First-principles data

Calculations on Lu5Sc2NbSn16 (P-1) with r2SCAN yield a formation energy of -0.42 eV per atom.
With HSE06, we obtain for Sn2GeO6 (Pbcn) a calculated least direct gap of 3.24 eV and a calculated band gap with spin-orbit coupling of 3.24 eV.